{"formula": "Ti2TaVC4", "sg": "P2/m", "xc": "DFT (PBEsol)", "remark": "without LO-TO splitting", "highest zone-center phonon frequency [cm⁻¹]": 782}
{"formula": "BiTeF", "sg": "P63mc", "xc": "DFT (PBEsol)", "remark": "without LO-TO splitting", "highest zone-center phonon frequency [cm⁻¹]": 212}
{"formula": "In4Se3S", "sg": "R3m", "case": "under 1 GPa pressure", "xc": "HSE06+D3(BJ)", "remark": "without LO-TO splitting", "highest zone-center phonon frequency [cm⁻¹]": 283}
{"formula": "Ag2HgSnS3Se", "sg": "Cm", "xc": "PET-OMAD-S+D3(BJ) (machine-learned potential)", "remark": "without LO-TO splitting", "highest zone-center phonon frequency [cm⁻¹]": 337}